[transition-state theory on rev-vdW-DF2//r2SCAN+rVV10 (no better than guessing on published processes)] uncovered TiN(100) compared with amorphous HfO2 having an OH density of 6.7 nm⁻², initial uptake of MoO2Cl2 with no inhibitor, precursor pressure of 10 Pa (remark: this method missed its lab check on sticking probabilities; first steps on ideal surfaces, not a film's selectivity; one patch of a glass that a learned potential made; this approach missed its lab check on selectivity; uptake on TiN(100) may be too high): log10 of the uptake rate on TiN(100) over that on HfO2 (250 °C) = 0.0, log10 of the uptake rate on TiN(100) over that on HfO2 (400 °C) = 0.1, log10 of the uptake rate on TiN(100) over that on HfO2 (550 °C) = 0.4